formula & symmetry & case & functional & remark & result \\
\hline
BaNi2Si & - & (100) thin film, about 10 Å thick & HSE06 & - & density of states N(E) averaged over approximately EF ± 0.2 eV 0.385 states/eV per atom \\
tetragonal CrNi4 & I4/m & (100) facet, 8.3 Å film & mBEEF & doubtful & density of states N(E) averaged over approximately EF ± 0.2 eV 1.312 states/eV per atom \\
tetragonal BaMgCuAs2 & I-4m2 & (100) facet, 4.2 Å film & WC & - & density of states N(E) averaged over approximately EF ± 0.2 eV 0.785 states/eV per atom \\
Fe4Pt3Pd2 & C2/m & - & BEEF-vdW & - & density of states N(E) averaged over approximately EF ± 0.2 eV 0.780 states/eV per atom; spin polarization ratio near the Fermi energy -65.58 %; largest on-site spin moment 3.013 Bohr magnetons \\
MgY2Ga2 & P4/mbm & (100) surface, 11.0 Å film & LDA & - & density of states N(E) averaged over approximately EF ± 0.2 eV 0.840 states/eV per atom \\
monoclinic PtAuAg2 & C2/m & (010) facet, 5.6 Å film & r2SCAN & - & density of states N(E) averaged over approximately EF ± 0.2 eV 0.293 states/eV per atom \\
CaPtGa2 & - & (010) thin film, about 10 Å thick, with Ba for the outermost Ca & r2SCAN & doubtful & density of states N(E) averaged over approximately EF ± 0.2 eV 0.436 states/eV per atom \\
orthorhombic La2RuFeSi4 & Amm2 & - & PBEsol & - & density of states N(E) averaged over approximately EF ± 0.2 eV 0.565 states/eV per atom; arithmetic mean of the Voigt and Reuss shear moduli 75.21 GPa; modulus of elasticity (Hill average) 186.8 GPa; VRH Poisson's ratio 0.242; isotropic aggregate VP 5.938 km/s; polycrystalline transverse sound velocity 3.464 km/s \\
Ti3MoIr & Cmcm & (001) surface, 6.6 Å film & HSE06 & - & density of states N(E) averaged over approximately EF ± 0.2 eV 0.659 states/eV per atom \\
monoclinic NiCu5Al4 & Cm & (010) facet, 4.1 Å film & HSE06 & - & density of states N(E) averaged over approximately EF ± 0.2 eV 0.387 states/eV per atom \\
Ta8Au & I4/mmm & (001) surface, 6.8 Å film & PBEsol & - & density of states N(E) averaged over approximately EF ± 0.2 eV 1.138 states/eV per atom \\
Ti2Ni & - & (101) film, about 14 Å thick ({310} on the underlying cubic axes), with Nb for the outermost Ti & HSE06 & - & density of states N(E) averaged over approximately EF ± 0.2 eV 0.631 states/eV per atom \\
Rh2Pd7 & P-31m & - & HSE06 & - & density of states N(E) averaged over approximately EF ± 0.2 eV 1.250 states/eV per atom \\
tetragonal Ti2Ag & I4/mmm & - & PBEsol & - & density of states N(E) averaged over approximately EF ± 0.2 eV 0.723 states/eV per atom; average band velocity magnitude at EF 3.319 10⁵ m/s \\
MnFe2Ge & - & (110) thin film, about 8 Å thick, with Ru for the outermost Fe & PBEsol & doubtful: the cells may be in different spin or electronic states, so their differences needn't come from the stated change & density of states N(E) averaged over approximately EF ± 0.2 eV 1.024 states/eV per atom; spin polarization ratio near the Fermi energy 1.62 %; largest on-site spin moment 2.136 Bohr magnetons \\
rhombohedral Sc4Rh2CuZn & R-3m & (10-10) facet, 5.3 Å film & WC & - & density of states N(E) averaged over approximately EF ± 0.2 eV 0.889 states/eV per atom \\
cubic RuRhZnSn & F-43m & - & HSE06 & - & density of states N(E) averaged over approximately EF ± 0.2 eV 0.233 states/eV per atom; average band velocity magnitude at EF 9.722 10⁵ m/s \\
cubic Ni6BSn2 & Fm-3m & (111) facet, 17.4 Å film & vdW-DF3-opt1 & - & density of states N(E) averaged over approximately EF ± 0.2 eV 0.675 states/eV per atom \\
tetragonal ZrMnGe & I4/mmm & - & r2SCAN+rVV10 & - & density of states N(E) averaged over approximately EF ± 0.2 eV 0.528 states/eV per atom; spin polarization ratio near the Fermi energy -17.07 %; largest on-site spin moment 3.821 Bohr magnetons \\
ZrCoGe & Pnma & (001) surface, 7.1 Å film & HSE06 & - & density of states N(E) averaged over approximately EF ± 0.2 eV 0.619 states/eV per atom \\
orthorhombic Sc6IrCo5 & Cmmm & (010) facet, 19.7 Å film & HSE06 & - & density of states N(E) averaged over approximately EF ± 0.2 eV 0.324 states/eV per atom; largest on-site spin moment 1.746 Bohr magnetons \\
tetragonal TiTe & P4/nmm & 2D sheet, 3 layers & LDA & - & density of states N(E) averaged over approximately EF ± 0.2 eV 0.859 states/eV per atom \\
tetragonal Y5PtS4 & I4/mmm & (100) facet, 5.9 Å film & vdW-DF-cx & - & density of states N(E) averaged over approximately EF ± 0.2 eV 0.683 states/eV per atom \\
Ca3Mg2In3 & Immm & (010) surface, 12.3 Å film & r2SCAN & - & density of states N(E) averaged over approximately EF ± 0.2 eV 0.576 states/eV per atom \\